Calculated properties

| compound | space group | case | method | result |
|---|---|---|---|---|
| YGeS (100) | #139 | 7.5 Å film | rev-vdW-DF2 | work function 4.90 eV |
| ScCuZnAl | #216 | point defect Y_Sc, 1 in 8 | r2SCAN | density of states N(E) averaged over approximately EF ± 0.4 eV 0.275 states/eV per atom |